crystal; system; method; remark; mean cation Bader charge in cation plane 1 [e]; mean cation Bader charge in cation plane 2 [e]; mean cation Bader charge in cation plane 3 [e]; mean cation Bader charge in cation plane 4 [e]; mean cation Bader charge in cation plane 5 [e]; mean cation Bader charge in cation plane 6 [e]
(001)-oriented polar orthorhombic HfO2 (space group Pca2_1) between short-circuited titanium-terminated TiN(111) electrodes; 8 cation planes thick, rock-salt TiN strained to fit the film, abrupt single-domain model, polarization counted from cubic fluorite, with 1/2 O added and 1/2 H added for each outermost cation at its top interface, polarized away from the top interface, planes counted from the interface that the polarization points away from; r²SCAN+rVV10; not checked against measurements; 2.59; 2.65; 2.65; 2.65; 2.66; 2.65
wurtzite Al0.67Sc0.33N(0001) film sandwiched between Ti-terminated TiN(111) electrodes under short-circuit conditions; 8 cation planes thick, ordered alloy with zigzag chains of the rarer cation, rock-salt TiN strained to fit the film, single domain, with 1/3 F added for each outermost cation at its top interface, polarized toward the top interface, planes counted from the interface that the polarization points away from; r²SCAN+rVV10; "not checked against measurements; the electrode is strained by up to 5.6%"; 2.14; 2.23; 2.23; 2.23; 2.22; 2.22
shorted metal/Al0.67Sc0.33N/metal structure ((0001)-oriented wurtzite film, Ru(0001) electrodes); 10 cation planes thick, ordered alloy with zigzag chains of the rarer cation, hcp Ru strained to fit the film, abrupt single-domain model, planes counted from the interface that the polarization points away from; r²SCAN+rVV10; not checked against measurements; 2.20; 2.23; 2.23; 2.23; 2.23; 2.23
zero-bias MIM junction of FE Hf0.5Zr0.5O2(001) (Pca2_1) with W(110) on both sides; 8 cation planes thick, ordered alloy, bcc W strained to fit the film, abrupt single-domain model, polarization counted from cubic fluorite, polarized from bottom to top, with one added O atom in the bottom electrode, one per 79 Å², neutral cell, planes counted from the interface that the polarization points away from; r²SCAN+rVV10; "not checked against measurements; the added atom left the layer that it was put in"; 2.46; 2.67; 2.67; 2.67; 2.67; 2.67
short-circuited Ta(110)/wurtzite Zn0.67Mg0.33O(0001)/Ta(110) capacitor; 8 cation planes thick, ordered alloy with zigzag chains of the rarer cation, bcc Ta strained to fit the film, single domain, planes counted from the interface that the polarization points away from; r²SCAN+rVV10; "not checked against measurements; an interface reacted"; 0.87; 1.40; 1.40; 1.41; 1.41; 1.40
a shorted capacitor of wurtzite Al0.67Sc0.33N (0001) on W(110) and under Al(111); 8 cation planes thick, ordered alloy with zigzag chains of the rarer cation, bcc W and fcc Al strained to fit the film, abrupt single-domain model, polarized toward the top interface, planes counted from the interface that the polarization points away from; r²SCAN+rVV10; not checked against measurements; 2.18; 2.22; 2.23; 2.23; 2.23; 2.22
a shorted capacitor of polar (Pca21) Hf0.5Zr0.5O2 (001) between RuAl(110) electrodes; 10 cation planes thick, ordered alloy, CsCl-type RuAl strained to fit the film, abrupt single-domain model, polarization counted from cubic fluorite, planes counted from the interface that the polarization points away from; r²SCAN+rVV10; not checked against measurements; 2.49; 2.67; 2.67; 2.67; 2.67; 2.67
ferroelectric orthorhombic (Pca2_1) Hf0.5Zr0.5O2(111) sandwiched between short-circuited Rh(111) electrodes; 6 cation planes thick, ordered alloy, fcc Rh strained to fit the film, abrupt single-domain model, polarization counted from cubic fluorite, with 1/2 O removed for each outermost cation at its top interface, polarized toward the top interface, planes counted from the interface that the polarization points away from; r²SCAN+rVV10; not checked against measurements; 2.59; 2.67; 2.67; 2.67; 2.67; 2.36
short-circuited asymmetric capacitor of tetragonal BaTiO3 (001) (P4mm) on SrRuO3(001) with SrO termination, topped by Al(001); 17 cation layers ending in TiO2, cubic perovskite SrRuO3 and fcc Al coherently strained to the film, ideal abrupt interfaces, single-domain, P ↓, layers numbered downward from the top; r²SCAN+rVV10; "not checked against measurements; an electrode reconstructed"; 2.04; 1.57; 2.25; 1.56; 2.27; 1.56